Calculated properties

DFT (r2SCAN) run on S1 Sc3 Se2 (Immm), -1% uniaxial strain along [001] finished: density of states N(E) averaged over approximately EF ± 0.2 eV = 0.507 states/eV per atom, strain energy = 0.657 meV per atom, uniaxial stress σ (positive in tension) = -1.026 GPa
TPSSh run on Cd1 Pb2 S1 Se2 (P-3m1) finished: calculated lowest direct bandgap = 1.041 eV
DFT (r2SCAN) run on Ba4 O1 P2 (Cmce) finished: longest O bond length in the first coordination shell = 2.972 Å
SOGGA run on iridium gallium sulfide (IrGaS) (Pmn2₁) finished: mean atomic volume = 16 A^3/atom
DFT (r2SCAN) run on V-Pt compound V₂Pt₃ (I4/mmm) finished: mean atomic volume = 14 A^3/atom
DD-RSH-CAM run on scheelite-type SrMoO4 (I41/a), +3% biaxial strain in the (100) plane finished: calculated lowest direct bandgap = 7.091 eV
r2SCAN+rVV10 run on LaPbO2Cl (P21/m) finished: CBM effective mass = 0.56 m0
DFT (r2SCAN) run on Ni-Co compound NiCo₅ (P2/m) finished: lowest zone-center optical phonon frequency (negative if imaginary) = 122.4 cm-1
hybrid DFT (HSE06) run on Br1 O3 Tl1 (R3m) finished: calculated band gap = 4.8 eV
DFT-PBEsol run on CaMgAsH (P4/nmm) finished: stiffness matrix element C13 = 30.48 GPa, stiffness matrix element C33 = 55.10 GPa, stiffness matrix element C44 = 31.46 GPa, ν (Hill average) = 0.228, longitudinal wave speed cL in a polycrystal = 5.167 km s⁻¹, vt (polycrystal) = 3.067 km s⁻¹
mBEEF run on palladium platinum antimonide (PdPtSb) (F-43m) finished: density of states N(E) averaged over approximately EF ± 0.2 eV = 0.568 states/eV per atom, average Fermi velocity = 7.495 10⁵ m/s
optB88-vdW run on ReMoS3Te (P3m1), at 6 GPa finished: mean atomic volume = 18 A^3/atom
vdW-DF2 run on Au1 B1 S2 (I-42d) (remark: without LO-TO splitting) finished: highest phonon wavenumber at q = 0 (without LO–TO splitting) = 545 cm-1
DFT (r2SCAN) run on magnesium lead sulfide (MgPb₃S₄) (C2/m) finished: lowest zone-center optical phonon frequency (negative if imaginary) = 47.53 cm-1
r2SCAN+rVV10 run on tungsten gold selenide (WAuSe₄) (P2/m) finished: E_f = -0.1 eV atom⁻¹
DFT (r2SCAN) run on cesium rubidium lutetium oxide (CsRbLu₂O₄) (P-6m2) finished: mh* (harmonic average over directions) = 1.722 m0